First-principles data

DFT-PBEsol gives Na6S5O [P3] (remark: without LO-TO splitting) a top zone-centre optical mode of 663 cm^-1.
SevenNet-0 (machine-learned potential) gives ordered Ga0.5In0.5As0.5Sb0.5 [R3m] (+3% uniaxial strain along [0001]) a volume per atom of 30.2 Å³ per atom.